{"formula": "hydroxylated α-cristobalite SiO2(101) (single silanols, 4.9 OH/nm²)", "case": "reaction Zr-O-H* + Ti(OMe)4 → Zr-O-Ti(OMe)3* + MeOH (next cycle's ligand exchange; following O-H* + ZrCl4 → O-ZrCl3* + HCl and then O-ZrCl3* + H2O → O-ZrCl2(OH)* + HCl and then O-ZrCl2(OH)* + H2O → O-ZrCl(OH)2* + HCl and then O-ZrCl(OH)2* + H2O → O-Zr(OH)3* + HCl; the grafted Zr is bonded to one O and one OH of the surface), simulation box cross-sectional area: 1.63 nm2", "xc": "HSE06-D3(BJ)//r²SCAN+rVV10", "remark": "not checked against measurements", "adsorption energy E_ads of the reactant (negative = exothermic) [eV]": -1.97, "E(separated products) − E(separated reactants) [eV]": -0.84, "reaction energy from separated reactants to separated products at the most favorable site found [eV]": -0.90, "reaction energy from isolated reactants to adsorbed products (before desorption) [eV]": -1.97, "volatile by-product desorption energy [eV]": 1.14}
{"formula": "Cl-covered Ge(111)", "case": "reaction GeCl2(g) + Cl* → GeCl3* (insertion in a surface bond) at a surface Ge atom, 1.25 nm² cell", "xc": "r²SCAN+rVV10", "remark": "not checked against measurements", "E_ads before reaction (negative = bound) [eV]": -0.31, "E(product) − E(separated reactants) [eV]": -0.30}
{"formula": "amorphous Si3N4 slab bearing 4.3 NH2 and 4.3 NH per square nanometer of surface", "case": "etch step (*N)SiF3 + HF(g) → *NH + SiF4(g) (HF breaking the last Si-N back bond; once the site has reacted with 2 HF), surface Si with pre-reaction bonds to F of 1.58, 1.58 and 1.58 Å and to N of 1.67 Å, of which the 1.67 Å one breaks, lateral cell area 1.16 nm²", "xc": "rev-vdW-DF2//r²SCAN+rVV10", "remark": "not checked against measurements; one patch of a glass that a learned potential made; one site of one small amorphous model; the surface is metastable, as it has a lower form", "adsorption energy E_ads before reaction (negative = exothermic) [eV]": -0.80}